First-principles data

According to DFT (PBEsol), polar orthorhombic (Pca21) Hf0.5Zr0.5O2 with Si on 3.12% of the cation sites and uncompensated vacancies on 1.56% of the O sites (stress-free, one quasi-random Zr16Hf15SiO63 cell) (remark: not checked against measurements) has an ε$_{r}$^S (static, mean) of 24.3, a one third of the trace of the optical dielectric tensor of 5.46, an ε$_{aa}$(0) at fixed strain, a being the long axis of 21.6, a clamped static relative permittivity along b of 26.3 and a clamped static relative permittivity along the polar axis c of 25.1.